Computed values

| crystal | symmetry | case | functional | remark | shear stress [GPa] |
|---|---|---|---|---|---|
| magnetite (ferrosoferric oxide) | - | +3% shear, axes [110] and [001] | DFT-r2SCAN | doubtful: the cells may differ in a second way, such as a distortion that only some of them made, so their differences needn't come from the stated change | 0.911 |
| orthorhombic Ta₂MoO₈ | #35 | +2.25% shear, axes [010] and [001] | DFT-r2SCAN | - | 1.133 |
| monoclinic C₂₂H₁₂S₂ | #4 | +3% shear, axes [010] and [100] | rVV10 | - | 0.166 |
| LiNb13O33 | C2/m | +2.25% shear strain between [100] and [010] | PET-OMat-S+D3(BJ) (machine-learned potential) | - | 0.320 |
| bcc elemental chromium | - | +2.25% shear, axes [001] and [110] | DFT-r2SCAN | doubtful | 2.069 |
| orthorhombic C₂H₄S₂ | #33 | +2.25% shear, axes [010] and [100] | HSE06+D3 | - | 0.039 |
| rutile VO2 | P42/mnm | +4.5% shear strain between [001] and [100] | DFT-HSE06 | - | 6.387 |
| rhombohedral BaBiO3 | R-3 | +3.6% shear strain between [0001] and [11-20] | DFT-HSE06 | - | 1.476 |